Crystal, Space group, System, Functional, Remark, Surface energy σ [J m-2]
(110) Ti2Ni3Si4 surface, Cmce, 9.4 Å thin film, BEEF-vdW, doubtful: it includes the strain energy of another functional's geometry, 1.85
(110) Y2PdAg surface, P4/mmm, 19.8 Å thin film, DFT (PBEsol), -, 1.07
(001) NiTi2O5 surface, Cmcm, 14.8 Å thin film, r2SCAN meta-GGA, -, 1.40
(100) V5Sn surface, Cmmm, 8.7 Å thin film, DFT-LDA, doubtful: it includes the strain energy of another functional's geometry, 2.42
(100) CuSn2GaO4 surface, C2/m, 11.3 Å thin film, r2SCAN+D3(BJ)-ATM, -, 0.40
(010) ScInAlN3 surface, C2/c, 14.0 Å thin film, r2SCAN meta-GGA, -, 2.29
(100) Sc3PdO surface, I4/mcm, 9.0 Å thin film, r2SCAN meta-GGA, -, 1.48
(0001) IrPt3Sb8 surface, R-3, 7.5 Å thin film, MACE-MPA-0 (machine-learned potential), -, 0.87